{"formula": "perfect crystal of bcc Mo", "case": "tensile test along the (114) normal at 0 K with fixed in-plane lattice parameters and no shear, slip prevented by using the smallest cell, tension taken as positive", "xc": "DFT (PBEsol)", "normal stress at 31.5% elongation [GPa]": 42.4, "normal stress at 33% elongation [GPa]": 42.3, "normal stress at 36% elongation [GPa]": 42.3, "normal stress at 39% elongation [GPa]": 42.2}